At the RPBE on r2SCAN+rVV10 geometries level, single Cd atom on suspended h-BN monolayer with a tetravacancy centred on one N whose 6 edge atoms are each terminated by one H (remark: not checked against measurements) shows an out-of-plane migration barrier through the layer from the landing site of 2.50 eV.
At the r2SCAN+rVV10 level, one Ag atom on free-standing monolayer h-BN with a single B vacancy, at 4% biaxial tension (remark: not checked against measurements; leaving the opening costs more) shows an out-of-plane migration barrier through the layer from the landing site of 1.20 eV.